{"formula": "orthorhombic Ga2Al2N3Sb", "sg": "Amm2", "xc": "MVS", "remark": "doubtful", "density of states within about 0.2 eV of the Fermi energy [states/eV per atom]": 0.231}
{"formula": "cubic MgYPdAg", "sg": "F-43m", "xc": "MS2", "density of states within about 0.2 eV of the Fermi energy [states/eV per atom]": 0.632, "Fermi velocity averaged over the Fermi surface [10⁵ m/s]": 6.102}
{"formula": "isoferroplatinum (FePt3)", "xc": "DFT (PBEsol)", "remark": "not the ground state", "density of states within about 0.2 eV of the Fermi energy [states/eV per atom]": 1.201, "Fermi velocity averaged over the Fermi surface [10⁵ m/s]": 3.058, "spin polarization near E_F [%]": -42.82, "largest local spin magnetic moment μ_spin [μB]": 3.197, "measured": "ordered moment 3.3 μB (Cu3Au type, for Fe, atomically ordered, neutron diffraction)"}
{"formula": "orthorhombic HfGe2", "sg": "Cmcm", "case": "+1.5% equibiaxial strain in (001), other strain components zero", "xc": "HISS", "density of states within about 0.2 eV of the Fermi energy [states/eV per atom]": 0.242, "strain energy E_s [meV/atom]": 6.792, "average in-plane stress (σ_xx + σ_yy)/2 (tensile > 0) [GPa]": 4.045}
{"formula": "orthorhombic Sr2CoO3", "sg": "Immm", "xc": "DFT (r2SCAN)", "density of states within about 0.2 eV of the Fermi energy [states/eV per atom]": 0.192, "spin polarization near E_F [%]": -45.25, "largest local spin magnetic moment μ_spin [μB]": 1.402}
{"formula": "monoclinic In2Al2N3As", "sg": "Pm", "case": "-1% biaxial strain parallel to (001)", "xc": "DFT (PBEsol)", "density of states within about 0.2 eV of the Fermi energy [states/eV per atom]": 0.126, "strain energy E_s [meV/atom]": 2.106, "average in-plane stress (σ_xx + σ_yy)/2 (tensile > 0) [GPa]": -2.168}
{"formula": "cubic MgHf3N4", "sg": "Pm-3m", "xc": "rSCAN", "density of states within about 0.2 eV of the Fermi energy [states/eV per atom]": 0.140}
{"formula": "BaCu3In", "sg": "I4mm", "xc": "r²SCAN+SOC", "density of states within about 0.2 eV of the Fermi energy [states/eV per atom]": 0.412}
{"formula": "orthorhombic CaLaPdCu", "sg": "Amm2", "xc": "MS-B86bl", "density of states within about 0.2 eV of the Fermi energy [states/eV per atom]": 0.679, "Fermi velocity averaged over the Fermi surface [10⁵ m/s]": 3.913}
{"formula": "Zr2In", "sg": "I4/mmm", "xc": "r²SCAN+SOC", "density of states within about 0.2 eV of the Fermi energy [states/eV per atom]": 0.968, "Fermi velocity averaged over the Fermi surface [10⁵ m/s]": 3.525}
{"formula": "cubic TiCu7", "sg": "Fm-3m", "xc": "DFT (r2SCAN)", "density of states within about 0.2 eV of the Fermi energy [states/eV per atom]": 0.670, "spin polarization near E_F [%]": 56.79, "largest local spin magnetic moment μ_spin [μB]": 0.731}
{"formula": "monoclinic ordered W0.5Mo0.5Si0.5Ge1.5", "sg": "Cm", "case": "+1% [100] uniaxial strain, lateral dimensions fixed", "xc": "hybrid DFT (HSE06)", "density of states within about 0.2 eV of the Fermi energy [states/eV per atom]": 0.082, "strain energy E_s [meV/atom]": 2.003, "σ (uniaxial, tension positive) [GPa]": 4.378}
{"formula": "cubic HfNiZn2", "sg": "F-43m", "case": "in the unit cell of HfPdZn2", "xc": "DFT (PBEsol)", "density of states within about 0.2 eV of the Fermi energy [states/eV per atom]": 0.489, "Fermi velocity averaged over the Fermi surface [10⁵ m/s]": 3.973, "largest local spin magnetic moment μ_spin [μB]": 0.000}
{"formula": "Co3NiGeSi3", "sg": "R3", "xc": "DFT (r2SCAN)", "density of states within about 0.2 eV of the Fermi energy [states/eV per atom]": 0.383}
{"formula": "tetragonal Mo7Au", "sg": "P4/mmm", "xc": "DFT (PBEsol)", "density of states within about 0.2 eV of the Fermi energy [states/eV per atom]": 0.862}
{"formula": "rhombohedral CrB3", "sg": "R-3m", "case": "in the unit cell of ReB3", "xc": "DFT (PBEsol)", "remark": "doubtful: the average over energy may be far from the value at the Fermi level itself, and can even change the other way", "density of states within about 0.2 eV of the Fermi energy [states/eV per atom]": 0.390}
{"formula": "tetragonal MgMo2Au3", "sg": "P4/mmm", "case": "in the unit cell of MgMo2Rh3", "xc": "r²SCAN+SOC", "density of states within about 0.2 eV of the Fermi energy [states/eV per atom]": 0.675}
{"formula": "TiNb2Al2", "sg": "P4/mbm", "xc": "WC", "density of states within about 0.2 eV of the Fermi energy [states/eV per atom]": 0.789}
{"formula": "cubic Hf4O", "sg": "Pm-3m", "xc": "MS-PBEl", "density of states within about 0.2 eV of the Fermi energy [states/eV per atom]": 0.695}
{"formula": "orthorhombic MgTiZnGa", "sg": "Pmmm", "xc": "hybrid DFT (HSE06)", "density of states within about 0.2 eV of the Fermi energy [states/eV per atom]": 0.338, "Fermi velocity averaged over the Fermi surface [10⁵ m/s]": 5.624, "G_VRH [GPa]": 62.80, "VRH Young's modulus [GPa]": 153.2, "Poisson's ratio from the Hill-averaged bulk and shear moduli": 0.220, "longitudinal sound speed in the polycrystalline material [km/s]": 5.734}
{"formula": "orthorhombic ordered Mo0.5W0.5", "sg": "Amm2", "xc": "HSEsol", "remark": "doubtful", "density of states within about 0.2 eV of the Fermi energy [states/eV per atom]": 0.416}
{"formula": "rhombohedral LaPdGaAl", "sg": "R3m", "xc": "DFT (r2SCAN)", "density of states within about 0.2 eV of the Fermi energy [states/eV per atom]": 0.597, "Fermi velocity averaged over the Fermi surface [10⁵ m/s]": 4.218, "Drude plasma energy ħω_p averaged over directions [eV]": 4.165, "intraband plasma energy for polarisation parallel to the basal plane [eV]": 4.768, "c-axis Drude plasma frequency [eV]": 2.566, "(ρλ)_avg over directions [10⁻¹⁶ Ω m²]": 16.56}
{"formula": "orthorhombic Ti5Ru", "sg": "Cmmm", "xc": "hybrid DFT (HSE06)", "density of states within about 0.2 eV of the Fermi energy [states/eV per atom]": 0.725}
{"formula": "orthorhombic ScGaAl", "sg": "Pmma", "xc": "DFT (r2SCAN)", "density of states within about 0.2 eV of the Fermi energy [states/eV per atom]": 0.363}